Computed values

Compound	Symmetry	System	Method	Remark	Defect formation enthalpy ΔH_f [eV]
Zr₂Se₃Te	-	neutral selenium vacancy (site 1 of 3) in a sheet, 36 atoms per supercell, pure elements as reference	PET-OMat-S (machine-learned potential)	-	2.41
Cd₅S₂Se₂Te	P1	neutral cadmium vacancy (next to 3 S and 1 Se), 30 atoms per supercell, pure elements as reference	SevenNet-l3i5+D3(BJ) (machine-learned potential)	-	2.74
KScSeTe	R3m	neutral K vacancy, 28-atom cell, from the pure elements	GGA-PBEsol	-	2.15
MnO₂	Fd-3m	neutral oxygen vacancy, 24-atom cell, O-rich growth conditions	r²SCAN+rVV10	not the ground state	3.99
MgMnPd₁₄	P4/mmm	neutral palladium vacancy (site 2 of 5), 32 atoms per supercell, pure elements as reference	r²SCAN	-	1.22
Pd2AsSe	P21/c	neutral Se interstitial, 32-atom cell, from the pure elements	HSE	doubtful: it includes the strain energy of another functional's geometry	2.07
LaRuIn₅	P4/mmm	neutral lanthanum-on-indium antisite defect (11-fold site), 28 atoms per supercell, pure elements as reference	r²SCAN+SOC	-	-0.01
La₂Ir₂Pt₂P₃	I-4m2	neutral phosphorus vacancy (4-fold site), 36 atoms per supercell, pure elements as reference	HSE	doubtful: it includes the strain energy of another functional's geometry	3.98
CoPd8	I4/mmm	neutral B interstitial, 27-atom cell, Pd-rich	r²SCAN	-	-0.71
YGa₂AlN₄	Pmm2	neutral yttrium-on-gallium antisite defect, 32 atoms per supercell, pure elements as reference	r²SCAN+D3(BJ)-ATM	-	-1.65
Pb₂SeTe	C2/m	neutral selenium vacancy (site 1 of 2), 36 atoms per supercell, pure elements as reference	HSE	doubtful: it includes the strain energy of another functional's geometry	2.51
Nb₅Mo₃	P4/mmm	neutral niobium vacancy (site 2 of 3), 32-atom cell, Nb-rich growth conditions	r²SCAN	-	4.00